LiMg2Pt (space group Fm-3m) by r2SCAN meta-GGA -> lowest optical phonon frequency at Γ (imaginary shown as negative) 159.0 cm^-1
hexagonal W3MoS8 (space group P-6m2, no. 187) by rVV10 -> V/N 18.6 Å³ per atom
CdCl2, sheet by SCAN -> electron affinity 3.77 eV
cubic Na3CuI4 (space group P-43m, no. 215) by DFT (PBE) -> ΔEf -1.03 eV per atom
fcc Fe (space group Fm-3m, no. 225) by DFT (PBE) (remark: not the ground state) -> crystal density 8.790 g cm⁻³, average nearest-neighbor distance 2.462 angstrom, unit-cell parameter a 3.482 angstrom, average nearest-neighbor distance at the 12-coordinate Fe site 2.462 angstrom; vs observed: density 7.65 g/cm³ (γ, fcc, high-temperature phase), a = 3.646 Å (γ (fcc), high-temperature phase, stable 911-1388 °C)
monoclinic Sb6S2Se3Te4 (space group Cm, no. 8) by PBE+D3(BJ) -> V/N 27.8 Å³ per atom
trigonal LaGdO2S (space group P3m1, no. 156) by MACE-MPA-0 (machine-learned potential) -> ΔEf -3.26 eV per atom
YScCl6 (space group R3) by GW (G0W0 from PBE) -> theoretical band gap 6.92 eV